Simulation summary

Cs2Pd2USe4 in C2/m was studied in r2SCAN+rVV10, where its μ_0M_s equals 0.067 T and its spin polarization P at the Fermi energy equals 14 %. V2FrCl8 in C2/m, monoclinic was studied in r2SCAN+U+rVV10, where its mean atomic volume equals 31.7 Å³ per atom. Within DFT-r2SCAN, RbPuF5 in C2/c is found to have a modulus of the Pu atomic spin moment with SO coupling of 3.30 μB and a total spin mag. moment incl. SO coupling of 3.85 μB per formula unit. Within DFT-r2SCAN, ZnCuIrBa in R3m, rhombohedral is found to have a 5p-projected electron count per Ba site in the occupied bands of 6.0, a centre of gravity of the occupied Ba 5p states with respect to the Fermi energy of -13.83 eV, a 5d-projected electron count per Ir site in the occupied bands of 8.7, a centre of gravity of the occupied Ir 5d states with respect to the Fermi energy of -2.13 eV, a 3d-projected electron count per Cu site in the occupied bands of 9.8 and a centre of gravity of the occupied Cu 3d states with respect to the Fermi energy of -3.03 eV. Within DFT-r2SCAN, hexagonal Laves phase Co2Mg is found to have a ratio of absorption cross-section to particle volume for a small sphere suspended in water at wavelengths of 400 to 700 nm of 18 μm²/μm³ and a ratio of absorption cross-section to particle volume for a small sphere suspended in water at wavelengths of 700 to 1350 nm of 4.4 μm²/μm³. Within DFT-r2SCAN, Sn4Pd3Sr2Ge in P-4m2, tetragonal is found to have a Re(ε) at 633 nm of -8.7 and an imaginary relative permittivity (2nk) at 633 nm of 12. Sn4CuRh3La2 in P-4m2, tetragonal was studied in DFT-r2SCAN, where its imaginary part of the interband dielectric function at 0.5 eV equals 71, its imaginary part of the interband dielectric function at 0.75 eV equals 41, its imaginary part of the interband dielectric function at 1 eV equals 28, its imaginary part of the interband dielectric function at 1.25 eV equals 18, its imaginary part of the interband dielectric function at 1.5 eV equals 14 and its imaginary part of the interband dielectric function at 2 eV equals 12. Within r2SCAN+rVV10, Rb2SnBr5Cl in I4mm is found to have a V_zz(Cl) of 16.4 ×10²¹ V/m², an electric field gradient asymmetry η at the chlorine nucleus of 0.00, a magnitude of the Cl quadrupole coupling constant of 32.4 MHz and a Cl NQR frequency ν_NQR (highest line) of 16.2 MHz. Mn4VHf in R3m, rhombohedral was studied in DFT-r2SCAN, where its spectral reflectance R(λ) at 450 nm equals 55 %, its spectral reflectance R(λ) at 550 nm equals 57 %, its spectral reflectance R(λ) at 633 nm equals 57 % and its spectral reflectance R(λ) at 650 nm equals 57 %. VSnInF6 in P1, triclinic was studied in r2SCAN+U+rVV10, where its formation enthalpy equals -2.59 eV atom⁻¹. Within DFT-r2SCAN, TaRh2Pt3 in Fddd is found to have a 5d-projected electron count per Ta site in the occupied bands of 3.7, a centre of gravity of the occupied Ta 5d states with respect to the Fermi energy of -3.55 eV, a 4d-projected electron count per Rh site in the occupied bands of 8.2, a centre of gravity of the occupied Rh 4d states with respect to the Fermi energy of -2.74 eV, a 5d-projected electron count per Pt site in the occupied bands of 8.9 and a centre of gravity of the occupied Pt 5d states with respect to the Fermi energy of -3.88 eV. rock-salt ThC in Fm-3m, cubic was studied in DFT-r2SCAN, where its 6d-projected electron count per Th site in the occupied bands equals 2.3, its 5f-projected electron count per Th site in the occupied bands equals 0.5, its centre of gravity of the occupied Th 5f states with respect to the Fermi energy equals -1.64 eV, its 2p-projected electron count per C site in the occupied bands equals 3.1 and its centre of gravity of the occupied C 2p states with respect to the Fermi energy equals -1.58 eV. Within r2SCAN+rVV10, C8H8ClCuN2 in P-1, triclinic is found to have a formation enthalpy of -0.13 eV atom⁻¹. Within r2SCAN shifted to the HSE06 gap, KAgCeF6 in P-3 is found to have a long-wavelength refractive index of 1.80, an ε_∞ of 3.23, a real refractive index (589 nm) of 2.08, a long-wavelength birefringence of 0.050, a birefringence at 589 nm of 0.193 and a direct optical absorption onset E_onset at 1 μm⁻¹ of 2.33 eV. Pd3IrCa2As4 in P-4m2, tetragonal was studied in DFT-r2SCAN, where its shortest Pd–As distance equals 2.42 Å, its shortest Ir–As distance equals 2.52 Å and its shortest Ca–Pd distance equals 3.26 Å. Within DFT-r2SCAN, FeRuP2 in Pmc21 is found to have a bulk modulus B_0 of 193 GPa.